Calculated properties

- Sc$_{2}$Y$_{3}$SiTe$_{5}$ [C2/m, no. 12], +0.8% biaxial strain in the (010) plane: HSE06 DOS within ~0.4 eV of E$_{F}$ 0.259 states/eV per atom, E(ε) − E(0) 1.566 meV per atom, direction-averaged in-plane stress σ$_{ip}$ (positive for tension) 1.027 GPa
- V$_{5}$BaO$_{8}$ [P4/m, no. 83]: r2SCAN DOS within ~0.4 eV of E$_{F}$ 0.280 states/eV per atom
- PtFe15 [Pm-3m]: AM05 DOS within ~0.4 eV of E$_{F}$ 0.886 states/eV per atom, spin polarization near the Fermi level 13.04 %, largest local spin magnetic moment μ$_{spin}$ 2.418 μB
- PbO2 [Pnma]: AM05 (remark: doubtful: the average over energy may be far from the value at the Fermi level itself, and can even change the other way) DOS within ~0.4 eV of E$_{F}$ 0.556 states/eV per atom
- HfZrTi2Pd2 [I4/mmm], I4/mmm order with 80% unlike pairs: BEEF-vdW DOS within ~0.4 eV of E$_{F}$ 0.790 states/eV per atom
- FeOsSrO$_{6}$ [P-31m, no. 162]: mBEEF (remark: not the ground state) DOS within ~0.4 eV of E$_{F}$ 0.403 states/eV per atom, spin polarization near the Fermi level -25.17 %, largest local spin magnetic moment μ$_{spin}$ 2.253 μB
- Sn$_{3}$GaNb$_{2}$ [Fdd2, no. 43]: PBEsol DOS within ~0.4 eV of E$_{F}$ 0.557 states/eV per atom
- Sn2As2Te5 [P3m1], P3m1 order with 36% unlike pairs: rMGGAC DOS within ~0.4 eV of E$_{F}$ 0.171 states/eV per atom
- NbWTa2Te8 [Pmm2]: rev-vdW-DF2 DOS within ~0.4 eV of E$_{F}$ 0.649 states/eV per atom
- Al$_{2}$B$_{5}$N$_{4}$As$_{3}$ [R3m, no. 160]: rev-vdW-DF2 DOS within ~0.4 eV of E$_{F}$ 0.120 states/eV per atom
- HfZr2Pt4Ge4 [Immm], on the lattice of HfZr2Ni4Ge4: LDA DOS within ~0.4 eV of E$_{F}$ 0.290 states/eV per atom
- Pd$_{2}$Co$_{5}$ [Immm, no. 71], spins ferromagnetic: GAM DOS within ~0.4 eV of E$_{F}$ 1.020 states/eV per atom, spin polarization near the Fermi level -74.62 %, largest local spin magnetic moment μ$_{spin}$ 1.944 μB
- TaMo3Se8 [P-6m2], -1.6% biaxial strain in the (0001) plane: r2SCAN+D3(BJ) DOS within ~0.4 eV of E$_{F}$ 0.205 states/eV per atom, E(ε) − E(0) 7.970 meV per atom, direction-averaged in-plane stress σ$_{ip}$ (positive for tension) -3.777 GPa
- SnAl$_{5}$Pd$_{3}$Ru$_{3}$ [Cmm2, no. 35], +1% biaxial strain in the (001) plane: LDA DOS within ~0.4 eV of E$_{F}$ 0.259 states/eV per atom
- MgCdScN [R3m]: PBEsol DOS within ~0.4 eV of E$_{F}$ 0.581 states/eV per atom, G$_{H}$ 28.98 GPa, Hill Young's modulus E$_{H}$ 76.72 GPa, maximum zone-centre phonon frequency ω$_{max}$ of the modelled cell 537.7 cm^-1, E − E(P2/m ordering) -176.6 meV per atom, ν$_{H}$ 0.324
- RhPdBaGe$_{2}$ [F222, no. 22], I-4m2 order: r2SCAN DOS within ~0.4 eV of E$_{F}$ 0.543 states/eV per atom
- V$_{2}$P [Pnma, no. 62]: AM05 DOS within ~0.4 eV of E$_{F}$ 0.814 states/eV per atom
- NiGe$_{4}$ [P3$_{1}$21, no. 152], +1% biaxial strain in the (0001) plane: PBEsol DOS within ~0.4 eV of E$_{F}$ 0.377 states/eV per atom, E(ε) − E(0) 1.579 meV per atom, direction-averaged in-plane stress σ$_{ip}$ (positive for tension) 1.763 GPa
- Sn$_{2}$InSb$_{3}$ [Cm, no. 8]: optPBE-vdW DOS within ~0.4 eV of E$_{F}$ 0.337 states/eV per atom
- Cu$_{2}$GeSe$_{3}$ [Cm, no. 8]: PBEsol+D3(BJ) DOS within ~0.4 eV of E$_{F}$ 0.397 states/eV per atom
- Lu$_{2}$SbTe [Fd-3m, no. 227], on the lattice of Y2SbTe: r2SCAN DOS within ~0.4 eV of E$_{F}$ 0.369 states/eV per atom
- In$_{3}$Ag$_{8}$ [C2/m, no. 12]: BEEF-vdW DOS within ~0.4 eV of E$_{F}$ 0.280 states/eV per atom
- ordered Hf$_{0.8}$Ti$_{0.2}$SeTe [P3m1, no. 156], -0.75% uniaxial strain along [1-100]: HSE06 DOS within ~0.4 eV of E$_{F}$ 0.183 states/eV per atom
- Ge5Te6 [R-3m], +1% biaxial strain in the (0001) plane: rev-vdW-DF2 DOS within ~0.4 eV of E$_{F}$ 0.524 states/eV per atom, E(ε) − E(0) 1.197 meV per atom, direction-averaged in-plane stress σ$_{ip}$ (positive for tension) 0.552 GPa